Simulation summary

We ran HSE06 ΔSCF on r2SCAN+rVV10 geometries on an O atom (in CH3O3S; bonded to S) of the adsorbed product of the step OH* + MeSO3H → O3SMe* + H2O on (101) surface of α-cristobalite SiO$_{2}$ with a single-silanol density of 4.9 nm⁻² (adsorbed at an areal density of 0.61/nm²) (remark: its lab check passed, but had no case like this; the product may have lower forms) and found that its binding energy E$_{b}$ of the oxygen 1s level with respect to the vacuum level of the surface without adsorbates (calibrated to one measured line) is 538.22 eV and its O 1s core-level shift with respect to the substrate line is 0.26 eV.